DFT results

- Al-Nb co-doped m-HfO$_{2}$ (P21/c), 6.25 cat% Al and 6.25 cat% Nb, film constrained in plane to the (001) net of the polar phase, biaxially strained by -2%, own lowest-energy orientation, alloy modeled by one Hf$_{28}$Al$_{2}$Nb$_{2}$O$_{64}$ SQS: r2SCAN+rVV10 effective coordination number of Al 5.4, mean bond length of Al 1.936 Å, effective coordination number of Hf 6.6, mean bond length of Hf 2.105 Å, effective coordination number of Nb 6.5, mean bond length of Nb 2.025 Å
- gas-phase reaction Ba(OiPr)2 → BaH(OiPr) + Me2CO: ωB97M(2)//PBE0-D3(BJ) (remark: not checked against measurements) reaction enthalpy at 298 K 219.0 kJ/mol
- octafluorocyclobutane adsorbed on α-cristobalite SiO2(101) with 4.9 single silanols per nm², undissociated, 0.61 molecules/nm²: RPBE-D3//r2SCAN+rVV10 (remark: the same calculation in r2SCAN+rVV10 missed its lab check) adsorption energy (negative if bound) -0.22 eV
- La,W-codoped polar orthorhombic HfO$_{2}$ (Pca2₁) with 6.25% La and 3.12% W on the cation sites, unstressed, one Hf$_{29}$La$_{2}$WO$_{64}$ SQS, uniform polarization inversion, SA-type oxygen displacement across the cation planes, Pbcm structure on the path: r2SCAN+rVV10 (remark: this method missed its lab check; real films switch at far lower fields) intrinsic coercive field from the path's steepest slope (forward) 17.6 MV/cm, intrinsic coercive field from the path's steepest slope (backward) 17.5 MV/cm
- melt-quenched amorphous InGaZnO$_{4}$ (quench rate 270 K/ps), O atom (bonded to 4 Zn at 1.91 to 2.08 Å), quenched structure 2, no defects: HSE06 on r2SCAN geometries (remark: such values missed their lab check; a learned potential made the glass) quadrupole coupling C_Q of ¹⁷O 2.99 MHz
- gas-phase reaction Rh(Me-amd)(cod) + NH3 → Rh(NH2)(cod) + HMe-amd, Me-amd: N,N'-dimethylacetamidinato, cod: 1,5-cyclooctadiene: CCSD(T)//PBE0-D3(BJ) (remark: not checked against measurements) reaction enthalpy at 298 K 149.0 kJ/mol
- RuSi (ruthenium monosilicide) (Pm$\bar{3}$m), Ni substitutional on Si: r2SCAN (remark: not checked against measurements; it's magnetic in only some functionals) formation energy relative to that of Ni's most stable site (extreme Ru-rich limit, where a native defect costs no energy) 0.22 eV, formation energy relative to that of Ni's most stable site (extreme Si-rich limit, where a native defect costs no energy) 1.68 eV, formation energy relative to that of Ni's most stable site (chemical potentials midway between their two extremes) 0.95 eV
- gas-phase dissociative electron attachment e⁻ + dmamp → (CH3)2NCH2C(O)CH3 + CH3⁻, parent molecule: 1-dimethylamino-2-methyl-2-propoxyl radical: CCSD(T)//ωB97X-D3(BJ) (remark: not checked against measurements) thermochemical threshold energy at 0 K 0.05 eV
- bare W(110), dicarbonyl(methylcyclopentadienyl)(nitrosyl)molybdenum adsorbed on a full inhibitor layer of aniline (bound by aniline → C6H6N* + ½ H2; 2.0 per nm²), 1.48 nm² cell: transition-state theory on rev-vdW-DF2//r2SCAN+rVV10 (remark: not checked against measurements; with estimated vibrations) Arrhenius activation energy of molecular desorption (250 °C) 3.49 eV, log10 of the rate constant of molecular desorption in s⁻¹ (150 °C) -19.5, log10 of the rate constant of molecular desorption in s⁻¹ (250 °C) -11.5, log10 of the rate constant of molecular desorption in s⁻¹ (350 °C) -6.2
- HfN (hafnium(III) nitride) (Fm$\bar{3}$m), vacancy-mediated Ru diffusion, occupying the N lattice site, associated with a missing N atom: PBEsol on r2SCAN geometries (remark: not checked against measurements) solute-vacancy binding energy (positive if they attract) 0.04 eV
- interstitial Li in amorphous Si$_{4}$O$_{5}$N$_{2}$, in the 0 charge state, mean over the most stable site of each cell: r2SCAN (remark: a learned potential made the glass; charge or spin leaves the guest in some cells) Bader charge of Li 0.92 e, net spin moment 1 μB
- polar orthorhombic (Pca21) Hf0.5Zr0.5O2 with Ca on 3.12% of the cation sites and compensating vacancies on 1.56% of the O sites, (001) film at -2% biaxial strain, one quasi-random Zr16Hf15CaO63 cell: HSE06 on r2SCAN+rVV10 geometries (remark: not checked against measurements) calculated band gap (counting any defect levels) 5.2 eV